DFT results

Formula  Case  Functional  Remark  Result
the gas-phase ligand exchange TiF4 + Al(CH3)2Cl → TiClF3 + Al(CH3)2F  -  r2SCAN-D4//ωB97X-D3(BJ)  not checked against measurements  heat of reaction ΔH at 298 K 3.9 kJ/mol
reaction of RhH(CO)$_{4}$ with CH$_{3}$OH to form Rh(CH$_{3}$O)(CO)$_{4}$ and H$_{2}$ in the gas phase  -  r2SCAN-D4//ωB97X-D3(BJ)  the same calculation in ωB97M-V missed its lab check on transition metals' reaction enthalpies  heat of reaction ΔH at 298 K 91.3 kJ/mol
ligand redistribution RuF₅(g) + Al(CH₃)₃(g) → Ru(CH₃)F₄(g) + Al(CH₃)₂F(g)  -  PW6B95-D3(BJ)//ωB97X-D3(BJ)  not checked against measurements  heat of reaction ΔH at 298 K -296.7 kJ/mol
gas-phase reaction Pt(CH3)2(cod) → Pt(cod) + C2H6  cod: 1,5-cyclooctadiene  PBE0-D3(BJ)  not checked against measurements  ΔH$_{rxn}$ at 298 K 180.0 kJ/mol; reaction entropy change, ΔS$_{r}$, at 298 K and 1 bar 164 J/(mol K)